First-principles data

scheelite-type O₄ScV, (001) face
functional: r2SCAN meta-GGA
E_vac − E_VBM: 8.12 eV

LiSnN (P63mc), (10-10) surface
functional: r2SCAN+rVV10
E_vac − E_VBM: 4.00 eV